GaYN2 [P4/mmm] by PBEsol (remark: without LO-TO splitting) => highest Γ-point phonon frequency 541 cm⁻¹